1. fcc Ta: MS2 near-Fermi-level density of states (DOS, window half-width ≈ 0.2 eV) 1.178 states/eV per atom, average vF 5.795 10⁵ m/s, E − E_bcc 267.9 meV per atom